Within RPBE, N diffusion along the (10-12)[1-210] symmetric tilt grain boundary in hcp Ru (remark: the same calculation in r2SCAN missed its lab check) is found to have an energy change on segregation from the lowest-energy site in bulk Ru (negative if energetically favourable) of -0.97 eV.